Simulation summary

crystal & case & theory & remark & migration barrier (within the (0 0 1) plane) [eV] \\
\hline
Al2O3 (aluminum oxide) & diffusion of interstitial Li, corundum, singly positive & DFT (r2SCAN) & this method missed its lab check & 2.60 \\